r²SCAN ΔSCF on r²SCAN+rVV10 geometries gives a Sn atom (bonded to 4 N, and to O of the surface) of intact adsorbed Sn(NMe2)4 on clean MgO(100) (coverage 0.71 per nm²) (remark: its lab check passed, but had no case like this; its calibration, in a metal, may not carry over) an E_B(Sn 3d5/2) (adsorbate-free surface E_vac = 0, calibrated to one experimental line) of 490.97 eV.
PBEsol ΔSCF on r²SCAN+rVV10 geometries predicts that a surface Sn atom (bonded to 5 O, and to O of the adsorbate; 1.9 Å below the adsorbate-free surface's top heavy atom) beside the adsorbed product of the step OH* + HCOOH → O2CH* + H2O on SnO2(110) (rutile), hydroxylated, with 4.7 terminal OH/nm² and 4.7 bridging OH/nm² (coverage 0.78 per nm²) (remark: its lab check passed, but had no case like this; its calibration, in a metal, may not carry over; the product may have lower forms) has an E_B(Sn 3d5/2) (adsorbate-free surface E_vac = 0, calibrated to one experimental line) of 492.04 eV.
r²SCAN ΔSCF on r²SCAN+rVV10 geometries gives a Sn atom (bonded to 4 N) of intact adsorbed Sn(NMe2)4 on (101)-oriented α-cristobalite SiO2 with 4.9 × 10¹⁴ surface F atoms/cm² (coverage 0.61 per nm²) (remark: its lab check passed, but had no case like this; its calibration, in a metal, may not carry over) an E_B(Sn 3d5/2) (adsorbate-free surface E_vac = 0, calibrated to one experimental line) of 492.69 eV.